DFT results

We ran rev-vdW-DF2 on the Au-Ag-In compound Au8Ag3In2 [Cmmm, No. 65] (remark: doubtful) and found that its DOS within ~0.4 eV of EF is 0.308 states/eV per atom.
When molybdenum substituting for vanadium (Mo_V) in Ta-V-Pd compound TaVPd6 [P4/mmm, No. 123] (1 out of 4) is calculated with HSEsol, the DOS within ~0.4 eV of EF is 0.262 states/eV per atom, the total spin moment ms of the cell is 9.994 μB and the maximum local spin moment is 2.411 μB.
When yttrium silver nickel germanide (Y2AgNi3Ge4) [C222, No. 21] is calculated with vdW-DF-C09, the DOS within ~0.4 eV of EF is 0.480 states/eV per atom.
When Ag2PdSn [P-6m2] is calculated with LDA, the DOS within ~0.4 eV of EF is 0.496 states/eV per atom.
When Re substituting for Sc in Sc2C [P-3m1] (1 in 18) is calculated with r2SCAN+rVV10, the DOS within ~0.4 eV of EF is 0.768 states/eV per atom.
We ran r²SCAN on a neutral Ga vacancy (site 2 of 2) in Zr8Ga4CN3 [P-3m1] (48-atom cell) and found that its DOS within ~0.4 eV of EF is 0.374 states/eV per atom.
We ran HSE06 on Rh substituting for Fe in FeB [Cmcm] (1 in 12) and found that its DOS within ~0.4 eV of EF is 0.271 states/eV per atom, its electron spin polarization in an energy window around EF is -12.25 %, its total spin moment ms of the cell is 28.94 μB and its maximum local spin moment is 2.936 μB.
When a neutral aluminum vacancy (V_Al) (site 2 of 2) in U-Ni-Al compound UNi2Al3 [Cmmm, No. 65] (periodic cell with 36 atoms) is calculated with r²SCAN, the DOS within ~0.4 eV of EF is 0.733 states/eV per atom, the total spin moment ms of the cell is 0.000 μB and the maximum local spin moment is 2.170 μB.
When Cd substituting for Ag in Ru6CoAg [P4/mmm] (1 in 4) is calculated with LDA, the DOS within ~0.4 eV of EF is 1.342 states/eV per atom.
When a neutral tellurium vacancy (V_Te) (site 2 of 2) in CuY8Te4Se3 [R-3m, No. 166] (periodic cell with 32 atoms) is calculated with r²SCAN, the DOS within ~0.4 eV of EF is 0.478 states/eV per atom.
When Hf6PtSe2 [P31m] is calculated with GAM, the DOS within ~0.4 eV of EF is 0.613 states/eV per atom.
When Sr substituting for Zr in ZrSi2 [C2/c] (1 in 10) is calculated with HSE06, the DOS within ~0.4 eV of EF is 0.161 states/eV per atom.
We ran SCAN+rVV10 on platinum copper telluride (PtCuTe4) [P2/m, No. 10] and found that its DOS within ~0.4 eV of EF is 0.484 states/eV per atom.
When iron substituting for iridium (Fe_Ir) in Zn3AuRhIrZr3 [P3, No. 143] (1 out of 6) is calculated with HSE06, the DOS within ~0.4 eV of EF is 0.514 states/eV per atom.
When sodium substituting for titanium (Na_Ti) (7-fold site) in titanium selenide (Ti5Se4) [I4/m, No. 87] (10% Na doping) is calculated with v2-sregTM, the DOS within ~0.4 eV of EF is 0.788 states/eV per atom.
We ran r²SCAN on niobium molybdenum germanide (Nb2MoGe2) [P4/mbm, No. 127] and found that its DOS within ~0.4 eV of EF is 0.605 states/eV per atom, its Hill-averaged shear modulus GH is 104.1 GPa, its Young's modulus (Voigt–Reuss–Hill average) is 265.6 GPa, its C11 is 329.1 GPa, its C12 is 148.7 GPa and its C13 is 139.0 GPa.